Computed values

formula; symmetry; theory; remark; formation enthalpy [eV per atom]
IORb3; No. 221; r2SCAN meta-GGA; -; -1.4
MoNbP3V; No. 146; RPA@r2SCAN; -; -0.8
Ag2CdSiTe4; I-42m; r2SCAN+SOC; doubtful: it includes the strain energy of another functional's geometry; -0.2
ordered CdGe0.5Si0.5As1.5P0.5; No. 1; DFT (PBEsol); -; -0.1
IrNaSe2; No. 160; DFT-LDA; doubtful: it includes the strain energy of another functional's geometry; -0.6
Ge4Mg3Sr5; No. 215; r2SCAN meta-GGA; -; -0.5
HgPb4Se4Te; No. 87; r2SCAN+SOC; doubtful: it includes the strain energy of another functional's geometry; -0.4
InIrS; No. 31; MACE-MPA-0 (machine-learned potential); doubtful: it relaxed to a cell whose proportions differ from the given one's by over 8%; -0.2
KTaO2; P63/mmc; r2SCAN meta-GGA; -; -2.3
MnFe2Pd; I4/mmm; RPA@PBEsol; "not the ground state; doubtful: it includes the strain energy of another functional's geometry"; 0.0
CuAu-type MnRh; -; DFT-LDA; -; 0.1
ordered Cs1.5Li1.5P; No. 166; DFT (PBEsol); -; -0.4
Ni7Zn; No. 225; r2SCAN meta-GGA; -; -0.1
Au4La5YZn2; No. 107; r2SCAN+SOC; -; -0.7
YSc2S3; P-3m1; DFT (PBEsol); -; -2.1
As2NiScSr; No. 119; r2SCAN+rVV10; -; -1.0